Calculated properties

Task: estimate the r2SCAN meta-GGA result for TaSn3S6Se2 (space group Pm).
Answer: density of states within about 0.4 eV of the Fermi level 0.167 states/eV per atom

Task: estimate the r2SCAN meta-GGA result for orthorhombic Sn2Ni4Lu3La (space group No. 38).
Answer: density of states within about 0.4 eV of the Fermi level 0.580 states/eV per atom and energy of mixing from La2Ni2Sn and Lu2Ni2Sn in the P4/mbm structure 20.75 meV/atom

Q: What does r2SCAN+SOC give for orthorhombic calcium iridate (space group No. 63)?
A: The density of states within about 0.4 eV of the Fermi level is 0.451 states/eV per atom.

Task: estimate the HSE06 hybrid DFT result for a neutral Ca-on-Cd antisite in orthorhombic CdPdCa (space group No. 62) (24-atom simulation cell).
Answer: density of states within about 0.4 eV of the Fermi level 0.367 states/eV per atom

Task: estimate the HSE06 hybrid DFT result for Mn replacing Ti (next to 4 Pd and 4 Ti) in cubic ZnPdTi2 (space group No. 216) (1-in-16 replacement).
Answer: density of states within about 0.4 eV of the Fermi level 0.539 states/eV per atom, spin polarisation near the Fermi level 31.54 %, net spin moment of the cell 23.73 μB and largest spin moment on one atom 4.330 μB

Task: estimate the WC result for a neutral As-on-Se antisite in tetragonal Sc2AsSe (space group No. 123) (32-atom simulation cell).
Answer: density of states within about 0.4 eV of the Fermi level 0.373 states/eV per atom

Task: estimate the vdW-DF3-opt1 result for monoclinic RhRuTe4 (space group No. 14).
Answer: density of states within about 0.4 eV of the Fermi level 0.530 states/eV per atom

Q: What does WC give for tetragonal Ti5Se4 (space group No. 87)?
A: The density of states within about 0.4 eV of the Fermi level is 0.786 states/eV per atom.

Task: estimate the HISS result for a neutral Hf-on-vanadium antisite in rhombohedral VTa2HfC3 (space group No. 160) (28-atom simulation cell).
Answer: density of states within about 0.4 eV of the Fermi level 0.356 states/eV per atom

Q: What does HSE06 hybrid DFT give for W replacing Al (site 2 of 2) in D022 vanadium trialuminide (3.7% W doping)?
A: The density of states within about 0.4 eV of the Fermi level is 0.251 states/eV per atom.

Q: What does r2SCAN meta-GGA give for a neutral Ga-on-Ca antisite in CaPtPdGa2 (space group P4/nmm) (30-atom cell)?
A: The density of states within about 0.4 eV of the Fermi level is 0.398 states/eV per atom.

Task: estimate the HSE12 result for a neutral missing Si atom in cubic NbSi (space group No. 198) (32-atom simulation cell).
Answer: density of states within about 0.4 eV of the Fermi level 0.350 states/eV per atom

Q: What does DFT-LDA give for a neutral missing Mg atom (next to 12 Mg) in hexagonal AlCuMg14 (space group No. 187) (48-atom simulation cell)?
A: The density of states within about 0.4 eV of the Fermi level is 0.321 states/eV per atom.

Q: What does r2SCAN meta-GGA give for HfTi5Nb2N8 (space group I4/mmm)?
A: The density of states within about 0.4 eV of the Fermi level is 0.434 states/eV per atom, the shear modulus (Hill average) is 190.8 GPa, the Young's modulus (Hill average) is 471.7 GPa, the elastic constant C11 is 537.3 GPa, the elastic constant C12 is 226.6 GPa and the elastic constant C13 is 127.2 GPa.

Q: What does r2SCAN+SOC give for tetragonal ordered LaPd2Ge1.5Si0.5 (space group No. 115)?
A: The density of states within about 0.4 eV of the Fermi level is 0.509 states/eV per atom.

Q: What does optPBE-vdW give for a neutral missing Se atom (site 1 of 3) in monoclinic VW3S5Se3 (space group No. 6) (24-atom simulation cell)?
A: The density of states within about 0.4 eV of the Fermi level is 0.348 states/eV per atom.

Q: What does r2SCAN meta-GGA give for a neutral missing Fe atom in tetragonal FeMg2O4 (space group No. 141) (28-atom simulation cell)?
A: The density of states within about 0.4 eV of the Fermi level is 0.265 states/eV per atom, the spin polarisation near the Fermi level is 94.84 %, the net spin moment of the cell is 8 μB and the largest spin moment on one atom is 3.342 μB.

Task: estimate the r2SCAN meta-GGA result for Ga replacing Al (next to 5 Al, 4 Ni, 4 Ru and 1 Ti) in tetragonal Al2NiRu2Ti (space group No. 99) (1-in-8 replacement).
Answer: density of states within about 0.4 eV of the Fermi level 0.381 states/eV per atom

Q: What does DFT (PBEsol) give for Rb replacing Sr in orthorhombic CuSrO2 (space group No. 63) (25% Rb doping)?
A: The density of states within about 0.4 eV of the Fermi level is 0.205 states/eV per atom.

Q: What does DFT (PBEsol) give for Se substituting for O (site 1 of 2) in Nb4O5 (space group P42/nmc) (1 in 20)?
A: The density of states within about 0.4 eV of the Fermi level is 0.324 states/eV per atom.

Q: What does HSE06 hybrid DFT give for Ag replacing Au (next to 2 Si) in orthorhombic Au3Ba2Si (space group No. 25) (1-in-12 replacement)?
A: The density of states within about 0.4 eV of the Fermi level is 0.453 states/eV per atom.

Task: estimate the r2SCAN+SOC result for Hf4AlP (space group P4/mcc).
Answer: density of states within about 0.4 eV of the Fermi level 0.569 states/eV per atom

Task: estimate the HSE12s result for a neutral missing Si atom in tetragonal ordered BaIrSn0.5Si0.5 (space group No. 99) (24-atom simulation cell).
Answer: density of states within about 0.4 eV of the Fermi level 0.544 states/eV per atom

Task: estimate the HSE06 hybrid DFT result for Hf substituting for Zr (8-fold site) in Zr5Ge3N (space group P63/mcm) (5% Hf).
Answer: density of states within about 0.4 eV of the Fermi level 0.344 states/eV per atom

Q: What does r2SCAN+rVV10 give for a neutral missing Rh atom (site 3 of 4) in tetragonal CuRh9Mn2 (space group No. 123) (48-atom simulation cell)?
A: The density of states within about 0.4 eV of the Fermi level is 1.241 states/eV per atom, the spin polarisation near the Fermi level is 32.18 % and the largest spin moment on one atom is 3.840 μB.

Task: estimate the r2SCAN+SOC result for orthorhombic In4AuBa2Ge3 (space group No. 21).
Answer: density of states within about 0.4 eV of the Fermi level 0.361 states/eV per atom

Task: estimate the r2SCAN meta-GGA result for a neutral B interstitial in V15Ru (space group Pm-3m) (32-atom cell).
Answer: density of states within about 0.4 eV of the Fermi level 1.228 states/eV per atom

Q: What does r2SCAN meta-GGA give for a neutral O vacancy (site 3 of 4) in Ba2Ti5O9 (space group P4/mmm) (32-atom cell)?
A: The density of states within about 0.4 eV of the Fermi level is 0.360 states/eV per atom.

Q: What does optB88-vdW give for orthorhombic HfMgAs (space group No. 69)?
A: The density of states within about 0.4 eV of the Fermi level is 0.407 states/eV per atom.

Task: estimate the r2SCAN meta-GGA result for Pd3Ag8 (space group C2/m).
Answer: density of states within about 0.4 eV of the Fermi level 0.247 states/eV per atom

Q: What does DFT-LDA give for Sn replacing Y in tetragonal yttrium disilicide (1-in-10 replacement)?
A: The density of states within about 0.4 eV of the Fermi level is 0.449 states/eV per atom.

Task: estimate the r2SCAN meta-GGA result for a neutral missing N atom (7-fold site) in hexagonal NbTiZr2N4 (space group No. 187) (72-atom simulation cell).
Answer: density of states within about 0.4 eV of the Fermi level 0.347 states/eV per atom